Formula & Space group & System & Method & Remark & Result \\
\hline
rhombohedral Se4O9 & R-3, rhombohedral & - & rVV10 & - & effective mass of electrons 2.28 mₑ \\
tetragonal NiGe & P4/nmm, tetragonal & lattice parameters set to NiSi values & r2SCAN & without LO-TO splitting & highest optical phonon frequency at Γ 338 1/cm \\
rhombohedral CaInSI & R3m, rhombohedral & - & HSE06 & - & theoretical band gap 2.40 eV \\
orthorhombic Al2B3N4As & Imm2, orthorhombic & - & PBEsol & - & polycrystalline shear modulus in the Voigt-Reuss-Hill approximation 158.6 GPa; E_VRH 385.3 GPa; VRH Poisson's ratio 0.215; empirical Vickers hardness estimate 23.94 GPa; longitudinal sound speed in the polycrystalline material 10.48 km s⁻¹; polycrystalline transverse sound velocity 6.314 km s⁻¹ \\